Simulation summary

[DFT-r2SCAN] PbK₂SSe(010) in P2₁/m, 8.6 Å film: E_surf = 0.2 J/m^2
[DFT-HSE06] GaIn₂BP₄ in Pm, neutral Ga on the In site (GaIn) (site 1 of 2), 32-atom cell: calculated widest band gap in the vicinity of the Fermi level = 0.965 eV, calculated energy separation between the highest filled and lowest empty states = 0.965 eV